Calculated properties

N on O's site next to Si on Al's site in alpha-Al2O3 (R-3c) (charge +1, C1 symmetry) was studied in PBEsol at r²SCAN's lattice, where its interatomic distance d_Si–O from the defect Si, averaged over 3 adjacent O atoms equals 1.801 Å and its d(N–Si) at the defect equals 1.790 Å.